DFT results

Ir(cyclo[C(CH2CH2)CHCHCHCH])(chd)* → Ir(chd)* + cyclo[C(CH2CH2)CHCHCHCH]* on Ir(100) (chd: 1,3-cyclohexadiene) was studied in rev-vdW-DF2 (remark: this method missed its lab check; an adsorbate's ring lies on the surface, and has nearly left its metal), where its activation barrier from the adsorbed reactant equals 0.79 eV.

The Al(Zn)–Al(Zn) center in zinc-blende ZnTe (charge 0, Cs symmetry, local vibrational mode: the 3rd highest of 5) was studied in r²SCAN, where its harmonic wavenumber equals 299 cm-1 and its harmonic wavenumber (64-site cell, one k-point) equals 297 cm-1.

The Li(i)–Mg(Ga) center in cubic gallium monoarsenide (charge 0, C2v symmetry, atom: the defect's Li, with 4 As, 5 Ga and 1 Mg as neighbours) was studied in r²SCAN, where its single-atom (Einstein) wavenumber (stiffest axis, with all other atoms held) equals 371 cm-1, its single-atom (Einstein) wavenumber (middle axis, with all other atoms held) equals 366 cm-1 and its single-atom (Einstein) wavenumber (softest axis, with all other atoms held) equals 351 cm-1.

The ligand transfer F* + HCOOH → HCOO* + HF, which hands HCOO to a top Zr atom (originally bonded to 5 F and 3 O) on ZrO2(-111) (monoclinic, fluorinated surface, 18.0 F/nm²) (1.33 nm² cell) was studied in r²SCAN+rVV10 (remark: not checked against measurements; the product has a lower form; the starting site has a lower form; the surface is metastable, as it has a lower form), where its reaction energy (from the separated reactants to the separated products) equals 0.19 eV and its desorption energy of the gaseous product equals 0.61 eV.

The band of the C-H stretch of CH3 bonded to Mo (one mode per cell) at the reacting site after the step O-MoCl4* + AlMe3 → O-MoMeCl3* + AlMe2Cl (earlier: MoCl5 binds at O-H and loses Cl as HCl) on OH-terminated α-cristobalite SiO2(101) with 4.9 single Si-OH groups per nm² (1.6 nm² cell) was studied in GGA-PBEsol (remark: such values missed their lab check in r2SCAN+rVV10; the product may have lower forms), where its harmonic wavenumber equals 3029 cm-1.

The N(O)–Ga(Mg) center in magnesium monoxide in No. 225 (charge -1, spin 1/2, about C4v symmetry, nucleus: N with 1 Ga at 1.90 Å and 5 Mg at 2.08 to 2.10 Å, part of the defect, 1.9 Å from the atom with the most spin) was studied in HSE (remark: this charge is never the stable one), where its isotropic ¹⁴N hyperfine coupling a equals 27.5 MHz, its axial ¹⁴N hyperfine coupling b (A∥ = a + 2b) equals 3.53 MHz, its quadrupole coupling eQVzz/h of ¹⁴N equals 1.46 MHz, its field-gradient asymmetry η equals 0.00, its net spin on the atom (in its Voronoi cell) equals 0.066 electrons and its net s spin on the atom (in its PAW sphere) equals 0.010 electrons.

Within PBEsol + non-self-consistent spin-orbit coupling on rescaled r²SCAN geometries, an unsupported 2.92-nm-thick nanosheet with (110) faces, made of platinum dialuminide in No. 225 (14 atomic layers) is found to have a density of states at the Fermi level of 0.391 states/(eV atom).

Within PBEsol on HSE06 geometries, the Au(Al) defect in wurtzite aluminium nitride in No. 186 (charge 0, spin 1, about C1 symmetry, nucleus: Al with 4 N at 1.86 to 1.89 Å, 3.25 Å from the atom with the most spin) is found to have a quadrupole coupling eQVzz/h of ²⁷Al of -2.78 MHz and a net spin on the atom (in its Voronoi cell) of 0.002 electrons.

the gas-phase ligand exchange Rh(C2H4)2(acac) + Si2H6 → RhH(C2H4)2 + CH3C(O)CHC(CH3)OSiH2SiH3 (acac: acetylacetonate) was studied in ωB97X-D3(BJ), where its activation entropy at 298 K and 1 bar (from separated reactants, singlet path) equals -164.1 J/(mol K) and its zero-point contribution to the activation enthalpy (from separated reactants, singlet path) equals 5.4 kJ/mol.

Within r²SCAN+rVV10, CF2 adsorbed on bare diamond(100), with symmetric dimers (2×1) (coverage 0.99 per nm², intact) (remark: a lower magnetic state wasn't used) is found to have a net Bader charge on the adsorbate of -0.01 e and a vacuum level shift on adsorption of 0.08 eV.

Within r²SCAN, the Cl(i) defect in niobium trialuminide in No. 139 (most stable site, Cl next to 5 Al and 1 Nb) (remark: rough, from a coarse k-mesh) is found to have a relaxation volume of 25.4 Å³.

Within r²SCAN on r²SCAN+rVV10 geometries, a surface O atom (bonded to H and Zn; accepting an H bond from O; 0.6 Å above the adsorbate-free surface's top heavy atom) beside the adsorbed product of the step O-SnMe3* + H2O → O-SnMe2(OH)* + CH4 (earlier: SnMe4 binds at O-H and loses Me as CH4) on ZnO(0001) (wurtzite, hydroxylated, 5.6 bridging OH/nm²) (coverage 0.92 per nm²) (remark: the slab has an unscreened polarization field; the product may have lower forms) is found to have a Bader charge of O (ground state) of -1.29 e and a Bader charge of O (with the core hole, counting its charge) of -0.80 e.

SiH2Cl2* → SiH2Cl* + Cl* on NiSi(111) (Ni/Si-terminated) with 1.9 nm⁻² of preadsorbed N,N'-dimethylacetamidinate (1.54 nm² cell, Me-amd: N,N'-dimethylacetamidinate) was studied in r²SCAN+rVV10//rev-vdW-DF2 (remark: the same calculation in rev-vdW-DF2 missed its lab check on clean surfaces' barriers; the search may have missed a lower arrangement of the layer; getting through the layer probably has a higher barrier; an earlier saddle may be higher; the clean surface's cell may differ in width; the clean surface's value is doubtful; it binds differently on the clean surface; the top lies below the separated reactants or products), where its energy of the transition state less that on the clean surface, both relative to the gas equals -0.53 eV.

Within r²SCAN ΔSCF, Al on La's site next to N on O's site in hexagonal La2O3 in P-3m1 (charge -1, on the O site with 4 La at 2.37 to 2.45 Å, atom: Al with 3 O at 1.82 to 1.85 Å, 1 N at 1.86 Å and 1 La at 3.20 Å, part of the defect) (remark: such values missed their lab check, which had only other elements) is found to have a core-level Al 2p binding-energy shift (relative to Al on La's site at charge 0) of -0.55 eV, an initial-state part of the Al 2p shift (relative to Al on La's site at charge 0) of -0.33 eV and a final-state (screening) part of the Al 2p shift (relative to Al on La's site at charge 0) of -0.22 eV.

A Ga atom (with a share of the trapped electrons; neighbours O at 1.82, 1.88 and 1.90 Å; nearest metal In at 2.58 Å; 1.65 Å from the defect) at an O vacancy with one H 3.6 Å away (charge -1; as H on metal; the missing O was bonded to 1 In and 2 Ga; the metals nearest to the vacant site are In at 1.5 Å, Ga at 1.7 Å, In at 2.5 Å, Ga at 3.0 Å and Ga at 3.3 Å) in amorphous In-Ga oxide (In:Ga = 1:2) was studied in r²SCAN (remark: not checked against measurements; a learned potential made the glass; metals trap two of the electrons, and in HSE06 such forms are almost never as stable as charge +1; without the cell's charged background, about 0.2 eV higher per unit of positive charge; with the core hole its sign may differ), where its initial-state Ga 1s binding-energy shift (relative to its element's mean in the defect-free film) equals -0.39 eV and its initial-state Ga 1s binding-energy shift (relative to the same atom without the defect) equals -0.34 eV.

Within LAK on r²SCAN geometries, an O atom (bonded to 1 In, 1 Ga and 1 Zn; 3.30 Å from the defect) at an O vacancy holding one H (charge +1; as H on metal; the missing O was bonded to 1 In and 2 Ga; nearest metals Ga at 1.8 Å, Ga at 2.2 Å, In at 3.3 Å, In at 3.4 Å and Ga at 3.5 Å) in amorphous In-Ga-Zn-O (In:Ga:Zn = 1:2:1) (remark: such values missed their lab check; a learned potential made the glass) is found to have a quadrupole coupling C_Q of ¹⁷O of 3.52 MHz.

the gas-phase reaction Hf(NH2)3I + NH3 → Hf(NH2)4 + HI was studied in collision-limit rate theory on ωB97M-V//ωB97X-D3(BJ) (remark: this method missed its lab check on rates; no saddle was found, and the real rate may be far lower), where its log10 of an upper bound on the rate constant in cm³ molecule⁻¹ s⁻¹ (100 °C, high-pressure limit) equals -22.6, its log10 of an upper bound on the rate constant in cm³ molecule⁻¹ s⁻¹ (200 °C, high-pressure limit) equals -19.7, its log10 of an upper bound on the rate constant in cm³ molecule⁻¹ s⁻¹ (300 °C, high-pressure limit) equals -17.7 and its log10 of an upper bound on the rate constant in cm³ molecule⁻¹ s⁻¹ (400 °C, high-pressure limit) equals -16.3.

Within HSE06 on r²SCAN geometries, an O atom (bonded to 3 In and 1 Ga; 2.47 Å from the defect) at an O vacancy with one H 2.8 Å away (charge -1; as H on metal; the missing O was bonded to 3 In; the metals nearest to the vacant site are In at 1.6 Å, In at 1.8 Å, In at 2.3 Å, In at 3.2 Å and Ga at 3.6 Å) in amorphous In-Ga-Zn-O (In:Ga:Zn = 3:1:1) (remark: such values missed their lab check; a learned potential made the glass; it may ionize in a larger cell; metals trap two of the electrons, and in HSE06 such forms are almost never as stable as charge +1) is found to have a quadrupole coupling C_Q of ¹⁷O of -2.18 MHz.

One triplet O2 molecule in amorphous phase of MgSiO3 (at one cell's lowest site, centred 2.73 Å from the nearest atom of the undisturbed glass, closest contact O to Mg 2.68 Å) was studied in rev-vdW-DF2 on r²SCAN+rVV10 geometries (remark: not checked against measurements; a learned potential made the glass; the search can miss sites where the gas takes an electron or reacts), where its solution energy (from the free gas, negative if bound) equals -0.19 eV.

silicon atom replacing sulfur in a free-standing GaS monolayer was studied in rev-vdW-DF2 (remark: a lower bound, as the guest's own compounds aren't counted; not checked against measurements), where its formation energy when neutral (Ga-rich, with Si from diamond-structure Si) equals 1.87 eV and its formation energy when neutral (S-rich, with Si from diamond-structure Si) equals 3.15 eV.

The V(O)–Li(Ga) center in monoclinic gallium sesquioxide (charge +1, spin 1/2, on the Ga site with 4 O at a mean 1.84 Å and the O site with 3 Ga at a mean 1.91 Å, about C1 symmetry, nucleus: Ga with 4 O at 1.83 to 1.86 Å, 3.32 Å from the atom with the most spin) was studied in PBEsol on HSE06 geometries, where its quadrupole coupling eQVzz/h of ⁶⁹Ga equals 16.5 MHz and its net spin on the atom (in its Voronoi cell) equals -0.001 electrons.

Within HSE, a gallium vacancy near the interface of an Al2O3 layer on the Ga-terminated GaAs(001) surface (3.2 Å into the GaAs from interface 1, the upper cation-terminated (001) face of GaAs against Al2O3, at a site bonded to 4 As, Fermi level at the VBM of GaAs, against α-Ga) (remark: one site in one model; includes a wider rearrangement of the stack; a hybrid's energy for a metal is a doubtful reference; not checked against measurements) is found to have a formation energy (charge -1) of 3.45 eV.

Within PBE0-D3(BJ)/SMD//B3LYP-D4, the aqueous cleavage of the Sn-O bond of Sn(OH)3-OIn(OH)2(H2O) (a cluster model of an oxide of In, Ga, Zn or Sn, such as IGZO or ITO) by HF2⁻ (3 further explicit waters, etchant at 1 mol/L, a path on which the metal first binds the new group) (remark: this method missed its lab check; includes the metal's uptake of water; the metal may hold too few waters; forms with a further bridge, which can be much lower, were left out) is found to have a Gibbs energy of the reactant complex relative to the separated reactants (25 °C) of -74.7 kJ/mol, a Gibbs energy of the first transition state relative to the separated reactants (Sn-F forms, 25 °C) of -45.0 kJ/mol and a Gibbs energy of the second transition state relative to the separated reactants (Sn-F forms, 25 °C) of -63.0 kJ/mol.

Pb on Mg's site in MgZnSe2 in P-4m2 (an ordered alloy) was studied in r²SCAN+rVV10, where its unpaired electrons (charge +2) equals 0.0, its unpaired electrons (charge +1) equals 1, its unpaired electrons (charge 0) equals 0.0 and its local moment on the Pb atom (charge +1, in its PAW sphere) equals 0.11 μB.

Within RPBE on rescaled r²SCAN geometries, the P(i) defect in platinum in No. 225 (under 1 bar of P2, if no compound forms) (remark: not checked against measurements; run without spin, though r2SCAN would give the crystal moments) is found to have a log10 of the solubility in P atoms per host atom (100 °C) of -2.4, a log10 of the solubility in P atoms per host atom (400 °C) of -3.6 and a log10 of the solubility in P atoms per host atom (800 °C) of -4.1.

The reaction Hf-O + H2 → Hf-H + H-O of one molecule with one Hf-O bond in amorphous phase of La2Hf2O7 (at one 1.98 Å bond picked for a low transition state, with the attacked Hf bonded to 6 O, and the leaving O to 1 Hf and 2 La at angles of 106° and 128° to the bond) was studied in r²SCAN on r²SCAN+rVV10 geometries (remark: barely checked against measurements; a learned potential made the glass; other bonds change too; probably about 0.2 eV too low, to judge by coupled cluster on molecules; the search is unsure in glasses with a metal; the attacked bond doesn't fully break; the energy may include a settling of the glass), where its transition-state energy (relative to the free gas and the empty glass) equals 1.02 eV.

The Zr(Hf)–W(Hf) center in baddeleyite-type hafnium(IV) oxide (charge +1, spin 1/2, about C1 symmetry, nucleus: Hf with 7 O at 2.03 to 2.24 Å, 3.3 Å from the atom with the most spin) was studied in r²SCAN on HSE06 geometries, where its net spin on the atom (in its Voronoi cell) equals 0.001 electrons.

Within r²SCAN, a Si dangling bond (backed by three Si, a centre of the Pb family) near the interface of SiO2 on a Si(001) substrate (0.9 Å into the Si from interface 1, total charge 0, reaction: Si• + H2 → Si-H + H) (remark: one path at one site in one model; the released atom ends up bonded, not free; the same calculation in HSE06 missed its lab check) is found to have an energy of the initial state relative to the neutral dangling bond alone and H2 in the gas of 0.13 eV and an energy of the transition state relative to the neutral dangling bond alone and H2 in the gas of 0.61 eV.

Within r²SCAN, a (211)-oriented surface of strontium difluoride in No. 225 (fluorite-type structure, 15.4 Å slab, relaxed in the 1×1 cell, cut between atomic planes 1.18 Å apart, with Sr and F outermost on both sides, for the outermost F atom) (remark: the clean faces are a reconstruction, which may need heat to form) is found to have an outward displacement from the bulk site of 1.03 Å, a lateral displacement from the bulk site of 2.88 Å, a Bader charge of -0.86 e and a shortest F-Sr distance of 2.361 Å.

Within PBEsol on r²SCAN geometries, an extra Sn atom in hydrogenated amorphous carbon (a-C:H) with 36% H (charge 0, mean over cells) (remark: not checked against measurements; the glass is a bond-switching model; a lower path may be missing) is found to have a barrier to migrate 10 Å from its lowest site of 2.83 eV.

An O atom (bonded to 2 In and 2 Zn at 1.97 to 2.32 Å) in amorphous oxide of In and Zn in the atomic ratio 1:1 (defect-free, quenched sample 5) was studied in HSE06 on r²SCAN geometries (remark: such values missed their lab check; a learned potential made the glass), where its quadrupole coupling C_Q of ¹⁷O equals 2.95 MHz.

Within HSE06 on r²SCAN geometries, an O atom (bonded to 3 Ga at 1.79 to 1.93 Å) in amorphous Ga-Zn oxide (Ga:Zn = 5:1) (defect-free, quenched sample 8) (remark: such values missed their lab check; a learned potential made the glass) is found to have a quadrupole coupling C_Q of ¹⁷O of 5.50 MHz.